Computed values

| compound | case | method | shortest bond length from Mo to the ligand's phenolic O [Å] | longest bond length from Mo to the ligand's phenolic O [Å] | shortest bond length from Mo to oxo [Å] | longest bond length from Mo to oxo [Å] | bond length from Mo to hydroxide [Å] | bond length from Mo to water [Å] |
|---|---|---|---|---|---|---|---|---|
| aqueous [MoO2(C6H4O2)(OH)(H2O)]⁻ | distorted octahedral, singlet, ligand bound by 2 phenolic O; ligand, in any protonation state: catecholate | B3LYP-D4/C-PCM with no outer waters | 1.995 | 2.102 | 1.718 | 1.725 | 1.930 | 2.588 |